Q: What does r²SCANh give for Mg7Hg8NiO16 (C2/m)?
A: The theoretical density is 8.22 g/cm3 and the formation energy ΔE_cp relative to the most competing phases is 12 meV/atom.

Q: What does r2SCAN give for the H interstitial (H_i) in HoPtIn (P-62m) (remark: 4f moments left out)?
A: The interstitial hydrogen binding energy is 0.37 eV, the ΔV_rel(H_i) is 3.1 Å^3 and the total magnetic moment of the cell with one extra H atom relative to the pristine cell is 0.00 μB.

Task: estimate the r2SCAN result for a neutral Al vacancy (V_Al) in Al2BiP (I-42d).
Answer: change in net magnetic moment per vacancy 0.00 μB

Task: estimate the r²SCANh result for Ti15VS32 (C2/m).
Answer: calculated bandgap 0.2 eV

Task: estimate the r2SCAN result for the (102) surface of TaV3C (Pnma).
Answer: work function φ 4.1 eV

Task: estimate the r²SCAN+U+rVV10 result for the (110) surface of Al2VO5 (Cmcm).
Answer: γ_surf 1.3 J m-2

Task: estimate the r2SCAN result for Sc5ZrCo4 (P4/mmm).
Answer: maximum atomic magnetic moment μ_max 1.42 μB, magnetisation μ_0M 0.20 T, magnitude of the spin polarisation of the Fermi-level density of states 63 % and min(E_non-FM) − E_FM 34 meV per magnetic atom

Task: estimate the r2SCAN result for Hf2TaMn3 (P4/mmm) (remark: the magnetic order is undecided).
Answer: maximum atomic magnetic moment μ_max 2.91 μB, magnetisation μ_0M 0.26 T, magnitude of the spin polarisation of the Fermi-level density of states 60 % and min(E_non-FM) − E_FM 2 meV per magnetic atom

Task: estimate the r2SCAN result for SrCd2As2 (P-3m1).
Answer: electronic dielectric permittivity ε_el (r2SCAN meta-GGA) 11.26

Q: What does r2SCAN give for CuGa2Te4 (I-4)?
A: The elastic shear modulus is 16 GPa and the elastic modulus (E) is 41 GPa.

Task: estimate the RPA on RPBE's orbitals, for r²SCAN's lowest face result for LiMgPdAl (F-43m).
Answer: surface formation energy calculated within the random-phase approximation (RPA) 1.10 J m-2

Q: What does HSE06 give for orthorhombic perovskite barium metaplumbate?
A: The calculated bandgap is 0.5 eV.

Task: estimate the HSE06 result for ordered GaSe0.75S0.25 (Cm).
Answer: calculated smallest valence-to-conduction band separation at the same k-point 2.00 eV and calculated energy gap including spin-orbit interaction 1.97 eV

Q: What does HSE06 (on a learned potential's structures, which DFT didn't relax again where its forces were small, with any size correction from that potential's own relaxations, and in HSE06's lattice) give for ilmenite-type zinc metastannate (remark: here with no correction for the supercell's size)?
A: The V_O hopping barrier E_mig for the easiest percolating pathway at the HSE06 level is 0.99 eV.

Q: What does r²SCAN+rVV10 give for Y4Al2O (I4/mmm)?
A: The net magnetization is 0.0 μB/atom.

Task: estimate the the study of adsorption in HSE06 (starting from r²SCAN's structures) result for the (010) surface of Hf3GaN (Cmcm).
Answer: E_ads(H) from HSE06 -1.233 eV

Task: estimate the r2SCAN result for the (013) surface of TiV2Mo (Immm).
Answer: work function φ 3.8 eV

Task: estimate the r2SCAN result for Ca3Pt4ZnAl6 (Immm).
Answer: atomic volume 19 Å³ per atom

Task: estimate the r2SCAN result for Sc4TaN5 (Immm).
Answer: enthalpy of formation -2.0 eV/atom

Q: What does r2SCAN give for the (01-12) surface of Li2Cu3Ga (R-3m)?
A: The γ_surf is 1.1 J m-2.

Task: estimate the r²SCAN+U result for FeTiSn(PO4)3 (R3c).
Answer: atomic volume 13 Å³ per atom

Q: What does r2SCAN give for the (110) surface of inverse spinel zinc orthostannate (Imma) (remark: may be polar)?
A: The γ_surf is 1.6 J m-2.

Task: estimate the r2SCAN result for BaGe7P10 (P1).
Answer: theoretical density 3.97 g/cm3, formation energy ΔE_cp relative to the most competing phases 44 meV/atom and cohesive energy E_c 3.69 eV/atom

Task: estimate the r2SCAN result for scheelite-type sodium cerium molybdate (I-4) (remark: the magnetic order is undecided).
Answer: maximum atomic magnetic moment μ_max 0.94 μB, magnetisation μ_0M 0.07 T and min(E_non-FM) − E_FM 0.0 meV per magnetic atom